At the PBE level, NiCoSSe in P3m1 (1 + 1 superlattice) shows a volume of 14.0 Å³/atom.
At the PET-OMAD-S (machine-learned potential) level, MgSnSiGeN4 in Cm (1 + 1 superlattice) shows a volume of 12.6 Å³/atom.